Ba2In3Ga4Sn in #115 by r2SCAN => density of states within about 0.4 eV of the Fermi energy 0.312 states/eV per atom
Sr3In11 in #12, Ge(In) center (10-fold site), 1 in every 22 substituted by r2SCAN => density of states within about 0.4 eV of the Fermi energy 0.363 states/eV per atom
Mg4Ag3In in P4/mmm, Tl substituting for In, 1 in 4 by r²SCAN+SOC => density of states within about 0.4 eV of the Fermi energy 0.257 states/eV per atom
Mg2IrAl3 in R-3m, Mn substituting for Ir, 1 in 8 by HISS => density of states within about 0.4 eV of the Fermi energy 0.275 states/eV per atom, electron spin polarization in an energy window around E_F 2.41 %, net magnetic moment of the simulation cell (spin only) 3.716 μ_B, largest atomic spin magnetic moment 4.006 μ_B
Mn5BGe3 in #193 by r2SCAN => density of states within about 0.4 eV of the Fermi energy 0.384 states/eV per atom, electron spin polarization in an energy window around E_F -23.69 %, largest atomic spin magnetic moment 2.913 μ_B
UPd2Al3 in P6/mmm, neutral Pd-on-U antisite, 36-atom cell by PBEsol (remark: not the ground state) => density of states within about 0.4 eV of the Fermi energy 1.206 states/eV per atom, electron spin polarization in an energy window around E_F 58.78 %, net magnetic moment of the simulation cell (spin only) 11.09 μ_B, largest atomic spin magnetic moment 2.033 μ_B
TbCo3B2 in #191, v(Co)⁰ center, calculated in a cell of 36 atoms by PBEsol => density of states within about 0.4 eV of the Fermi energy 1.377 states/eV per atom, electron spin polarization in an energy window around E_F -64.15 %, net magnetic moment of the simulation cell (spin only) 37.8 μ_B, largest atomic spin magnetic moment 5.985 μ_B
Co4PdSe8 in I-4m2, Al substituting for Co, 1 in 8 by LDA => density of states within about 0.4 eV of the Fermi energy 0.709 states/eV per atom
HfTiV2Se8, isolated sheet by LDA => density of states within about 0.4 eV of the Fermi energy 0.570 states/eV per atom, electron spin polarization in an energy window around E_F 30.65 %, largest atomic spin magnetic moment 0.733 μ_B
AuCu2Sn3 in #194, Au(Cu)⁰ center, calculated in a cell of 36 atoms by PBEsol => density of states within about 0.4 eV of the Fermi energy 0.318 states/eV per atom
TiCu3AgAl in Amm2 by LAK => density of states within about 0.4 eV of the Fermi energy 0.321 states/eV per atom
GeSi3C3Sn in P1 by HSE06 => density of states within about 0.4 eV of the Fermi energy 0.097 states/eV per atom